Simulation summary

Formula, Symmetry, System, Method, Remark, Vertical emission energy for radiative capture of an electron by the defect in charge state -1 [eV], "Vertical optical ionization energy, hole to the valence band, initial charge state -1 [eV]"
InGaZnO4, P2/m, "vacancy of Ga, with its cations ordered, net spin 0 μB at charge -1 and 1 μB at charge -2, in a metastable form at charge -1", HSE06, one charge is never the lowest (negative U); the same atoms are lower as another defect; a lower electronic state was found; such energies were too low in their lab check, 2.13, 0.89